α-AlF3, W_Al; DD-RSH-CAM; closest tungsten–fluorine distance, charge state +3: 1.79 Å; off-center distance of the W dopant, charge state +3: 0.00 Å; closest tungsten–fluorine distance, charge state +2: 1.82 Å; off-center distance of the W dopant, charge state +2: 0.01 Å; closest tungsten–fluorine distance, charge state +1: 1.92 Å; off-center distance of the W dopant, charge state +1: 0.01 Å